Calculated properties

rhenium–osmium neutral-atom pair in isolation, head-on approach along the lowest potential curve found, at the stated c.m. energy; scalar-relativistic Hartree-Fock (remark: not checked against measurements; lacks spin-orbit coupling, which matters here); distance of closest approach at 10 eV 1.706 angstrom; distance of closest approach at 30 eV 1.458 angstrom; distance of closest approach at 100 eV 1.214 angstrom
an isolated pair of neutral Cr and Y atoms, lowest electronic state found, head-on collision, by centre-of-mass energy; scalar-relativistic CCSD(T) (remark: not checked against measurements; a point of its curve is missing); distance of closest approach at 10 eV 1.488 angstrom
osmium–iridium neutral-atom pair in isolation, head-on approach along the lowest potential curve found, at the stated c.m. energy; scalar-relativistic r2SCAN (remark: not checked against measurements); distance of closest approach at 300 eV 1.000 angstrom; distance of closest approach at 1000 eV 0.771 angstrom; distance of closest approach at 3000 eV 0.585 angstrom